bixbyite In2O3, rhodium dopant on an indium site (Rh_In), charge 0, on the In site with 6 O at 2.18 Å, atom: In with 6 O at 2.14 to 2.22 Å, 3.3 Å from the defect | r2SCAN | Bader charge of In (ground state): 1.92 e | change in the Bader charge of In (from the perfect crystal): -0.01 e